Computed values

Task: estimate the DFT (PBE) result for the (001) surface of beta-Ag2Te (P21/c) (3.9 Å film).
Answer: surface energy per unit area 0.2 J m⁻²

Q: What does DFT (PBEsol) give for Ga2NaTe4Tl (I422, #97)?
A: The harmonic average of the effective mass of holes over crystal directions is 0.476 m_0, the Hill shear modulus is 15.75 GPa, the isotropic Young's modulus in the Voigt–Reuss–Hill (VRH) scheme is 39.64 GPa, the maximum zone-centre phonon frequency ω_max of the modelled cell is 221.9 cm-1, the ΔH_mix relative to TlGaTe2 (I4/mcm) and NaGaTe2 (I4/mcm) is -5.923 meV atom⁻¹ and the ν_H is 0.258.

Task: estimate the PBE+D3(BJ) result for HfSe6Zr2 (P-31m, #162) (remark: doubtful: the gap is so narrow that the bands may be crossed or inverted).
Answer: calculated bandgap energy 0.1 eV

Task: estimate the DFT (PBEsol) result for As2Li2Mg3Se (P4/mmm, #123).
Answer: near-Fermi-level density of states (DOS, window half-width ≈ 0.4 eV) 0.197 states/eV per atom, Hill shear modulus 26.21 GPa, isotropic Young's modulus in the Voigt–Reuss–Hill (VRH) scheme 67.69 GPa, c11 85.50 GPa, c12 57.94 GPa and c13 24.97 GPa

Task: estimate the DFT-LDA result for Ge2Si5 (Cm, #8).
Answer: calculated width of the largest electronic gap close to E_F 0.459 eV and calculated energy gap between occupied and unoccupied states 0.459 eV

Q: What does HSE06 hybrid DFT give for a (100)-oriented AsIn3PSb surface (Imm2, #44) (8.7 Å thick layer)?
A: The E_vac − E_CBM is 3.8 eV.

Q: What does DFT (PBE) give for N at the O position in cubic zirconium oxysulfide (site fraction 1/8) (remark: doubtful: the moment doesn't fit the electron count, so bands are partly filled on this k-mesh)?
A: The total magnetization of the cell is 0.683 μ_B and the maximum local spin moment is 0.190 μ_B.

Task: estimate the SevenNet-0 (machine-learned potential) result for F6Mg4O (P4_2/nmc, #137).
Answer: mean atomic volume 11 Å^3/atom

Task: estimate the DFT (PBE) result for a (11-20)-oriented CdN2Si surface (R3m, #160) (9.4 Å thick layer).
Answer: VBM depth below vacuum 5.0 eV

Q: What does DFT (PBEsol) give for a (10-10)-oriented C2NbSi surface (P6_3mc, #186) (13.8 Å thick layer)?
A: The E_vac − E_F is 4.6 eV.

Q: What does revTPSS give for C2N4Nb4TaV (Cm, #8)?
A: The calculated bandgap energy is 0.0 eV.

Task: estimate the DFT (PBE) result for GaSc5Te2Zr (Amm2, #38).
Answer: calculated bandgap energy 0.0 eV